With r2SCAN meta-GGA, we obtain for the (11$\bar{2}$0) surface of hexagonal RbScTe$_2$ (rubidium scandium telluride) (space group P6$_3$/mmc) (thickness t = 4.3 Å) a calculated energy band gap of 2.1 eV.

Calculations on a substitutional Sn impurity at the Sb site in orthorhombic Ag$_3$SbTe$_4$ (space group Pmn2$_1$) (1 in every 4 substituted) with HSE06 hybrid DFT (remark: doubtful: it includes the strain energy of another functional's geometry) yield a substitution energy E$_{sub}$ of -0.4 eV.

Calculations on neutral Hg on the S site in orthorhombic CdHgSTe (space group I2$_1$2$_1$2$_1$) (relative to the pure elements, supercell of 32 atoms) with HSE06 hybrid DFT (remark: doubtful: it includes the strain energy of another functional's geometry) yield a defect formation energy of 2.4 eV.

With PET-OMAD-S (machine-learned potential), we obtain for a neutral Ba vacancy (3-fold site) in monoclinic Ba$_2$ZnAsSb (space group P2$_1$/m) (relative to the pure elements, supercell of 30 atoms) a defect formation energy of 4.0 eV.

With r2SCAN meta-GGA, we obtain for a substitutional Si impurity at the Sb site in triclinic ordered GaP$_{0.75}$Sb$_{0.25}$ (space group P1) (1 in every 4 substituted) an a-axis lattice constant of 3.893 Å, a lattice parameter b of 6.862 Å, a c-axis length of 6.895 Å, a mean dopant-site bond length (CN = 4) of 2.386 Å and a volume change per atom of -1.936 %.

Calculations on tetragonal Ti$_2$IrPtCu$_2$Al$_2$ (space group P$\bar{4}$m2) with PBEsol+DMFT yield a maximum PM-phase persistent d-shell moment of 0.139 μB and a largest unscreened (instantaneous) d-shell local moment of 1.593 μB.

With DFT (PBEsol), we obtain for a substitutional Tl impurity at the In site in monoclinic Rb$_2$NaInI$_4$ (rubidium sodium indium iodide) (space group P2/m) (1 in every 4 substituted) a substitution energy E$_{sub}$ of -0.4 eV.

With BEEF-vdW, we obtain for orthorhombic intermetallic V$_5$Cu (space group Cmmm) a calculated energy band gap of 0.0 eV.